Calculated properties

* O vacancy with added 2 H near the interface of amorphous SiO2 on amorphous InGaZnO4 (model 2), 0.4 Å deep in a-SiO2, measured from interface 1: HSE06 hybrid DFT (remark: one site in one model; includes a wider rearrangement of the stack; not checked against measurements) H binding energy, positive when bound, referenced to 2 separate H_i 5.0 Å into a-SiO2, EF at the CBM of a-InGaZnO4 1.27 eV